| formula | symmetry | system | functional | remark | result | experimental value |
|---|---|---|---|---|---|---|
| FrRb3I4 | #65 | fixed FrK3I4 cell | r²SCAN+D3(BJ)-ATM | - | frequency of the lowest Γ-point optical mode (negative values denote imaginary frequencies) 15.00 cm⁻¹; average high-frequency dielectric constant 2.839; orientationally averaged refractive index in the long-wavelength limit 1.685 | - |
| lutetium stannate (Lu2Sn2O7) | #12 | - | PBEsol+D3(BJ) | - | ΔH_f -2.54 eV per atom | - |
| cesium tetrahydroaluminate (CsAlH4) | #216 | - | GGA-PBEsol | - | frequency of the lowest Γ-point optical mode (negative values denote imaginary frequencies) 100.4 cm⁻¹; average high-frequency dielectric constant 2.696; orientationally averaged refractive index in the long-wavelength limit 1.642; signed birefringence (n_ε − n_ω) 0.000 | - |
| CdMn2SnO6 | R3 | - | PBEsol+SOC | - | total magnetic moment per atom 0.80 Bohr magnetons per atom | - |
| ScTaAg | #129 | - | GGA-PBEsol | without LO-TO splitting | top zone-centre optical mode 237 cm⁻¹ | - |
| BaCrNiAs2 | #119 | pressure: 8 GPa | GGA-PBEsol | without LO-TO splitting | top zone-centre optical mode 337 cm⁻¹ | - |
| Ti4IrRh3Sb4 | #215 | - | PET-OMAD-S (machine-learned potential) | - | volume per atom 18.7 A^3/atom | - |
| Sc3As2 | R-3m | - | PET-OMAD-S (machine-learned potential) | - | bulk modulus K 66 GPa | - |
| Mo2CSi | P63/mmc | - | HSE12 | without LO-TO splitting | top zone-centre optical mode 623 cm⁻¹ | - |
| alpha-SnS | Pnma | +2.4% biaxial strain in the (010) plane | r²SCAN | - | computed minimum direct band gap 1.656 eV | unstrained SnS (orthorhombic, Pnma): smallest direct gap = 1.3 eV (bulk) |
| LiSbS | C2/m | at 3 GPa | HSE06 | doubtful | computed band-gap energy 0.28 eV | - |
| BaFeO3 | #221 | -2.25% biaxial strain in (001), no Poisson relaxation | r²SCAN | without LO-TO splitting | top zone-centre optical mode 499 cm⁻¹ | - |